Crystal; Symmetry; Case; Functional; Remark; Result
amorphous oxide of In and Zn in the atomic ratio 1:2; -; "O atom (neighbours In at 2.06 Å (which has 4 O), In at 2.15 Å (6 O), In at 2.29 Å (6 O); 2.64 Å from the defect) at interstitial H (charge -1; as H on metal; nearest metals Zn at 1.8 Å, In at 2.0 Å, In at 2.1 Å, Zn at 2.9 Å and Zn at 2.9 Å)"; HSE06 on r²SCAN geometries; "such values missed their lab check; a learned potential made the glass; usually not the lowest form at this charge; includes a lasting rearrangement of the glass"; "¹⁷O C_Q 5.17 MHz; η (EFG) 0.47"
reaction Ni(acac)* + H* → Ni* + Hacac* on Ni/Si-terminated NiSi(010) (axes b < a < c); -; Hacac: acetylacetone (enol), acac: acetylacetonate; harmonic transition-state theory on RPBE//rev-vdW-DF2; "the saddle is only one stage's, and another may be higher; DFT didn't follow the whole path"; "base-10 logarithm of the per-site forward rate constant in s⁻¹ at 200 °C and unit coverages 5.3; base-10 logarithm of the per-site forward rate constant in s⁻¹ at 300 °C and unit coverages 7.0; base-10 logarithm of the per-site forward rate constant in s⁻¹ at 400 °C and unit coverages 8.2; log10 of the site-normalized backward rate constant in s⁻¹ at unit coverages, 300 °C 5.0"
Ni₃Si; Pm3̄m, #221; Be solute, element-rich limits at μi = μi(pure element) or where a vacancy formation energy reaches zero, other compounds neglected; DFT-r2SCAN; "this method missed its lab check; this route is in doubt"; "activation energy for Ni-vacancy-mediated diffusion at equilibrium under Ni-rich conditions, referenced to the most stable site 2.97 eV; equilibrium activation energy Q for diffusion via Ni vacancies in the Si-rich limit, measured from its lowest-energy site 2.07 eV"
reaction Ir(cod)(Cp)* + O* → Ir(cyclo[CCHCHCHCH])(cod)* + OH* on Ir(211); -; cod: 1,5-cyclooctadiene; optB88-vdW//rev-vdW-DF2; "this method puts whole depositions too far uphill; an adsorbate's ring lies on the surface, and has nearly left its metal"; reaction energy with each species adsorbed separately -1.03 eV
Si(100)-(2×1) with two F atoms per dimer, one at each end; -; "surface Si atom (bonded to 3 Si, and to N of the adsorbate; 2.7 Å below the adsorbate-free surface's top heavy atom; one of 2 alike) beside reacted NF3 (split into N (on Si) and 3 × F (on Si)), 0.85 nm⁻² coverage"; r²SCAN ΔSCF on r²SCAN+rVV10 geometries; other products may be lower; "EB(Si 2p3/2) (adsorbate-free surface E_vac = 0, calibrated to one experimental line) 106.45 eV; silicon 2p3/2 core-electron binding energy shift (ΔCEBE) from the same level in the substrate 0.91 eV; Si 2p3/2 BE shift from the substrate line (initial-state part only) 0.70 eV; relaxation contribution to the Si 2p3/2 chemical shift with respect to the substrate peak 0.21 eV"
amorphous SiO₂ surface with F at an areal density of 4.1 atoms/nm²; -; "surface O atom (bonded to 2 Si, and to Hf of the adsorbate; 0.5 Å below the adsorbate-free surface's top heavy atom) beside intact adsorbed HfCp(NMe2)3, 0.69 nm⁻² coverage"; r²SCAN+rVV10; "one small patch, and a learned potential made the glass; the surface is metastable, as it has a lower form"; "distance from O to its nearest bonded Si neighbour 1.61 Å; maximum O–Si bond length 1.81 Å; d(O–Hf_ads) 2.27 Å"
sapphire (Al₂O₃); -; defect pair of Ge substituting for Al and Hf substituting for Al, charge +1, spin 1/2, about C3 symmetry, nucleus: Al with 6 O at 1.81 to 2.03 Å, 3.77 Å from the atom with the most spin, mean of 3 alike; r²SCAN on HSE06 geometries; this charge is never the stable one; "²⁷Al nuclear quadrupole coupling constant (NQCC) 3.50 MHz; site spin magnetisation (Voronoi-cell integration) 0.003 electrons"
BN; F-43m; B on N's site, net spin 1 μB at charge -1 and 0 μB at charge -2; DD-r²SCAN; -; "configuration coordinate displacement ΔQ for the -1/-2 transition 0.60 amu^½ Å; largest atom displacement on changing charge state, -1/-2 0.09 Å"
ferroelectric orthorhombic HfO₂; -; defect pair of F substituting for O and Ti substituting for Hf, charge 0, spin 1/2, on the O site with 3 Hf at a mean 2.10 Å, about C1 symmetry, nucleus: O with 1 Ti at 2.10 Å and 3 Hf at 2.12 to 2.23 Å, 2.1 Å from the atom with the most spin; DFT-HSE06; the electron may be partly the host's own; "a_iso(¹⁷O) 2.78 MHz; ¹⁷O anisotropic hfi parameter (A∥ − a)/2 -2.17 MHz; CQ(¹⁷O) -1.02 MHz; quadrupole asymmetry parameter 0.41; site spin magnetisation (Voronoi-cell integration) 0.016 electrons; spin-up minus spin-down p occupation in the atom's PAW sphere 0.002 electrons"
MoOCl4 adsorbed on bare Ge(100), with buckled dimers (p(2×2)); -; coverage 0.78 per nm², intact; HSE06-D3//r²SCAN+rVV10; "the same calculation in r2SCAN+rVV10 missed its lab check; at best metastable, as a reacted form is lower in r2SCAN+rVV10"; adsorption energy E_ads (negative = exothermic) -3.33 eV
CH₂OH on O-precovered Ru(0001) (11.8 O/nm²); -; periodic surface cell of 1.02 square nanometres; r²SCAN+rVV10//rev-vdW-DF2; the same calculation in rev-vdW-DF2 missed its lab check on clean surfaces; "formation energy referenced to gas-phase CH₄, H₂O and H₂ 1.29 eV; change in adsorption energy relative to the clean surface (positive = weaker binding) 0.55 eV"
amorphous oxide of Ga and Zn in the atomic ratio 5:1; -; "Zn atom (bonded to 4 O; 3.60 Å from the defect) at interstitial H (charge -1; as H on metal; nearest metals Ga at 1.5 Å, Zn at 2.2 Å, Ga at 2.7 Å, Ga at 3.0 Å and Ga at 3.3 Å)"; HSE06 on r²SCAN geometries; "such values missed their lab check; a learned potential made the glass; usually not the lowest form at this charge; includes a lasting rearrangement of the glass"; QCC C_Q for Zn-67 -11.5 MHz